First-principles data

* monoclinic Ni2PdPt (space group Cm), antiferromagnetic order between adjacent (100) planes: PBEsol electronic density of states near the Fermi level (within about 0.2 eV) 2.311 states/eV per atom, mean carrier speed at the Fermi energy 1.821 10⁵ m/s, spin polarisation near the Fermi level -1.55 %, E − E(FM start) 61.11 meV per Ni atom
* monoclinic Ni4GeSi3 (space group Pm), in the Pt4GeSi3 lattice: PBE electronic density of states near the Fermi level (within about 0.2 eV) 0.366 states/eV per atom
* cubic diamond (carbon), +0.5% (111) biaxial strain: HSE06@PBE calculated band-gap energy 5.23 eV [expt.: unstrained C (diamond, Fd-3m): band gap = 5.4 eV (300 K)]
* rhombohedral TiNb2Hf2C5 (space group R3m): PBEsol ΔH_f -0.85 eV per atom
* rhombohedral MoNbS4 (space group R3m), -0.8% axial strain in the [1-100] direction: PBE+D3(BJ) electronic density of states near the Fermi level (within about 0.2 eV) 0.413 states/eV per atom, strain energy 0.751 meV per atom, uniaxial stress (tension positive) -1.519 GPa
* tetragonal SnGa2Ti2Ge (space group P4mm), -1.2% (001) biaxial strain: MACE-MPA-0 (machine-learned potential) volume 17.7 Å^3/atom
* cubic CoNiBe2 (space group Fm-3m): LDA electronic density of states near the Fermi level (within about 0.2 eV) 0.363 states/eV per atom, mean carrier speed at the Fermi energy 5.044 10⁵ m/s
* CuPt-ordered AlGaAs2, -4.5% axial strain in the [0001] direction: MACE-MPA-0 (machine-learned potential) strain energy 18.07 meV per atom, uniaxial stress (tension positive) -5.391 GPa
* monoclinic Cu2Ni2Ru (space group C2/m), -1.5% (100) biaxial strain: PBEsol a 7.936 Å, lattice parameter b 3.493 Å, c-axis lattice parameter 5.574 Å, volumetric mass density 10.12 g/cm^3, mean nearest-neighbor separation 2.472 Å, minimum first-shell distance around Ni 2.471 Å
* SnSiO4 (space group C2/m): PBE (remark: doubtful: it includes the strain energy of another functional's geometry) ΔH_f -1.78 eV per atom
* trigonal HfAsI (space group P3m1): WC (remark: doubtful: it includes the strain energy of another functional's geometry) ΔH_f -0.79 eV per atom
* CeNi4Al (space group Cmmm), on the lattice of CeNi4Si: PBE calculated band-gap energy 0.00 eV
* tetragonal Pb2RbCsBr6 (space group P4/mmm): PBE+D3(BJ) (remark: doubtful: it includes the strain energy of another functional's geometry) ΔH_f -1.47 eV per atom
* LuFeCrO4 (space group R3m), +3.6% uniaxial strain along [0001], other dimensions held: PBE mean nearest-neighbor separation 2.044 Å, minimum first-shell distance around O 1.989 Å, longest O–neighbour distance in the first coordination sphere 2.086 Å
* orthorhombic bismuth antimonate (BiSbO4) (space group Cmmm), under an applied pressure of 12 GPa: PBEsol lowest zone-centre optic mode frequency (negative when imaginary) -83.41 cm^-1
* BaAl2ZrO6 (space group R32): rigid-ion Morse (force field) volume 10.9 Å^3/atom